DFT results

| compound | symmetry | case | functional | remark | γ<sub>surf</sub> [J/m^2] |
|---|---|---|---|---|---|
| YNi<sub>4</sub>Ru(100) | No. 65 | - | r2SCAN meta-GGA | - | 2.15 |
| ZnCo<sub>2</sub>F<sub>6</sub>(110) | No. 136 | - | r2SCAN meta-GGA | - | 0.65 |
| Sc<sub>2</sub>Ta<sub>2</sub>W<sub>3</sub>Re<sub>2</sub>(01-12) | No. 164 | - | r2SCAN+rVV10 | - | 3.16 |
| Li<sub>3</sub>Ta<sub>5</sub>V<sub>3</sub>Fe<sub>3</sub>Co<sub>5</sub>Si<sub>8</sub>(10-11) | No. 160 | spin-restricted | r2SCAN meta-GGA | may be polar | 2.21 |
| Zr<sub>2</sub>N(111) | No. 136 | - | r2SCAN meta-GGA | - | 2.04 |
| Y<sub>3</sub>Pd<sub>2</sub>(10-10) | No. 148 | - | r2SCAN meta-GGA | - | 1.08 |
| Ti<sub>7</sub>Ta<sub>2</sub>O<sub>7</sub>N<sub>2</sub>(031) | No. 38 | - | r2SCAN meta-GGA | - | 2.10 |
| CsNO<sub>3</sub>(101) | No. 62 | - | r2SCAN+rVV10 | - | 0.22 |
| B2 ScRu(110) | No. 221 | - | r2SCAN meta-GGA | - | 2.04 |
| LaCuSi(10-12) | No. 194 | - | r2SCAN meta-GGA | - | 1.09 |
| La4Ti3O12 | R-3 | (0001) surface | r2SCAN meta-GGA | - | 0.92 |
| Ba<sub>2</sub>InSb<sub>2</sub>F(112) | No. 132 | - | r2SCAN+rVV10 | - | 0.64 |
| C49-TiSi<sub>2</sub>(151) | - | - | r2SCAN meta-GGA | - | 1.75 |
| Y6Ni23 | R3m | (10-11) surface | r2SCAN meta-GGA | - | 1.89 |
| BaSr3Hf2O7S | Cmmm | (001) surface | r2SCAN meta-GGA | - | 0.55 |
| Rb<sub>4</sub>La<sub>4</sub>Ta<sub>6</sub>ReSbO<sub>28</sub>(111) | No. 8 | - | r2SCAN meta-GGA | may be polar | 0.75 |
| Li2Rh2ZnAl2Si | P-4m2 | (100) surface | r2SCAN meta-GGA | - | 1.29 |
| Mg<sub>3</sub>HgSe<sub>4</sub>(102) | No. 121 | - | r2SCAN+rVV10 | - | 0.55 |
| LuGaF<sub>6</sub>(0001) | No. 148 | - | r2SCAN meta-GGA | - | 0.94 |
| Ra(NO3)2 | Pnma | (001) surface | r2SCAN+rVV10 | - | 0.27 |
| Nd4O5Se | P-3m1 | (01-11) surface | r2SCAN meta-GGA | - | 0.91 |
| ScSbO<sub>3</sub>(10-11) | No. 160 | - | r2SCAN meta-GGA | may be polar | 1.42 |
| V<sub>5</sub>NiRh<sub>2</sub>(102) | No. 115 | - | r2SCAN meta-GGA | - | 2.68 |
| Cu<sub>3</sub>Ti<sub>2</sub>Nb<sub>2</sub>O<sub>12</sub>(110) | No. 201 | - | r2SCAN+U | may be polar | 1.27 |
| BaCaSn(101) | No. 62 | - | r2SCAN meta-GGA | - | 0.57 |
| BeB<sub>2</sub>O<sub>4</sub>(110) | No. 82 | - | r2SCAN meta-GGA | - | 1.39 |
| Be<sub>3</sub>GePN<sub>5</sub>(201) | No. 81 | - | r2SCAN meta-GGA | may be polar | 2.83 |
| LiAl5Sb4Te2 | C2 | (21-1) surface | r2SCAN+rVV10 | - | 0.65 |
| MgPtSi | Pnma | (112) surface | r2SCAN meta-GGA | - | 1.16 |
| cubic spinel LiRh<sub>2</sub>O<sub>4</sub>(100) | - | - | r2SCAN meta-GGA | - | 1.37 |
| Co<sub>2</sub>SiP(101) | No. 14 | spin-restricted | r2SCAN meta-GGA | - | 2.00 |
| MnFe6Al | Cmmm | (001) surface | r2SCAN meta-GGA | - | 2.51 |